| crystal | space group | system | functional | mean outward shift of the defect site's first shell of neighbours [Å] | largest shift of a host atom [Å] |
|---|---|---|---|---|---|
| LaFeRuGe$_{2}$ | I-4m2 | neutral Ru monovacancy, 25-atom cell | DFT-r2SCAN | -0.135 | 0.142 |
| La$_{3}$Pd$_{8}$Cu | Cm | neutral La monovacancy (next to 1 Cu, 3 La and 12 Pd), 36-atom cell | DFT-r2SCAN | -0.232 | 2.271 |
| Sn$_{2}$Ge$_{3}$ | I4$_{1}$ | neutral Ge-on-Sn antisite defect, 30-atom cell | DFT-r2SCAN | -0.133 | 0.137 |
| TiSi$_{3}$TaC$_{5}$ | P3m1 | neutral Ti monovacancy, 40-atom cell | DFT-r2SCAN | 0.074 | 0.126 |
| YScIn2N4 | P2/m | neutral Y-on-Sc antisite, 32-atom cell | DFT-r2SCAN | 0.071 | 0.086 |
| VPd5Au2 | I4/mmm | neutral Pd-on-V antisite, 32-atom cell | DFT-r2SCAN | 0.056 | 0.064 |
| Pb$_{5}$SSe$_{2}$Te$_{2}$ | C2/m | neutral Se monovacancy, 30-atom cell | DFT-r2SCAN | -0.139 | 0.453 |
| Ca$_{3}$ZnAl$_{3}$Sn$_{2}$ | P31m | neutral Al monovacancy, 27-atom cell | DFT-PBEsol | 0.036 | 0.142 |